First-principles data

underdense amorphous InGaZnO4 of density 5.24 g/cm³, O atom (neighbours Ga at 1.84 Å (which has 4 O), In at 2.11 Å (5 O), In at 2.12 Å (4 O); 2.98 Å from the defect) at an O vacancy (charge +2; the missing O was bonded to 2 In and 2 Zn; nearest metals Zn at 2.3 Å, In at 2.5 Å, Zn at 3.1 Å, Ga at 3.3 Å and In at 3.3 Å) by r2SCAN with a full core hole (remark: such values missed their lab check; a learned potential made the glass) => O K-edge NEXAFS onset shift referenced to the same atom without the defect -0.20 eV, O K-edge absorption centroid shift relative to the same atom without the defect -0.03 eV